Calculated properties

Si vacancy near the Si3N4/Si(111) interface, 4.6 Å into the Si from interface 1, at a site bonded to 4 Si; HSE06 hybrid DFT (remark: one site in one model; this method missed its lab check); isotropic Si-29 hyperfine coupling of the atom with the most spin (charge state -1) -359.6 MHz
near-interfacial H_i defect in the SiO2-on-Si(001) structure (model #2), 1.2 Å into the Si from interface 1, bonded to 2 Si at charge +1, bonded to 1 O at charge -1; HSE06 hybrid DFT (remark: one site in one model; this method missed its lab check); isotropic Si-29 hyperfine coupling of the atom with the most spin (charge state 0) -188.0 MHz
an N vacancy near the interface of Si3N4 on the polar faces of GaN, 2.2 Å into the amorphous Si3N4 from interface 2, the N face, (000-1), of GaN against Si3N4, at a site bonded to 3 Si; HSE06 hybrid DFT (remark: one site in one model; this method missed its lab check); isotropic Si-29 hyperfine coupling of the atom with the most spin (charge state 0) -575.5 MHz
an O vacancy with added F near the interface of amorphous HfO2 on amorphous SiO2, 5.5 Å into the amorphous SiO2 from interface 1; HSE06 hybrid DFT (remark: one site in one model; this method missed its lab check); isotropic Si-29 hyperfine coupling of the atom with the most spin (charge state 0) -1059.8 MHz